DFT results

r2SCAN+rVV10 run on Li₂Si₆O₁₃ (P1̄) finished: cell volume per atom = 13.4 Å^3/atom